{"compound": "Bi2Y2As2Se3", "space_group": "P-3m1, no. 164", "method": "HSE06 hybrid DFT", "calculated band gap [eV]": 0.77}
{"compound": "(01-2) Sn7Be8CAs12P4 surface", "space_group": "P1, no. 1", "method": "r2SCAN meta-GGA", "remark": "may be polar", "surface energy [J/m2]": 0.84}